{"compound": "LuSc2N3", "space_group": "Immm", "system": "+1.6% uniaxial strain along [001]", "method": "DFT-PBE", "first-shell N bond distance (max.) [angstrom]": 2.356, "average lateral strain [%]": -0.282}
{"compound": "ZnMgSi2N4", "space_group": "Pc, No. 7", "system": "ε_[010] = -1.2%, uniaxial", "method": "DFT-PBEsol", "first-shell N bond distance (max.) [angstrom]": 1.766, "average lateral strain [%]": 0.310}
{"compound": "Sc4InAl2GaN8", "space_group": "P2/m", "system": "+2% uniaxial strain along [010]", "method": "DFT-PBEsol", "first-shell N bond distance (max.) [angstrom]": 2.325, "average lateral strain [%]": -0.393}
{"compound": "Ti5ZrN6", "space_group": "C2/m, No. 12", "system": "+2% (001) biaxial strain", "method": "DFT-r2SCAN", "first-shell N bond distance (max.) [angstrom]": 2.226, "relative change in the (001) interplanar spacing [%]": -1.419}
{"compound": "WZn6TeN8", "space_group": "Pm, No. 6", "system": "ε_[001] = -1.2%, uniaxial", "method": "DFT-PBEsol", "first-shell N bond distance (max.) [angstrom]": 2.052, "average lateral strain [%]": 0.367}
{"compound": "AsAl2BN4", "space_group": "Pm, No. 6", "system": "-0.75% (001) biaxial strain", "method": "DFT-PBE", "first-shell N bond distance (max.) [angstrom]": 2.078, "relative change in the (001) interplanar spacing [%]": 0.495}
{"compound": "Sc3Al2N5", "space_group": "Immm", "system": "+0.5% biaxial strain in the (001) plane", "method": "DFT-PBEsol", "first-shell N bond distance (max.) [angstrom]": 2.246, "relative change in the (001) interplanar spacing [%]": -0.211}
{"compound": "In2GaAlN4", "space_group": "Pc", "system": "-0.8% biaxial strain in the (001) plane", "method": "DFT-PBEsol", "first-shell N bond distance (max.) [angstrom]": 2.151, "relative change in the (001) interplanar spacing [%]": 0.442}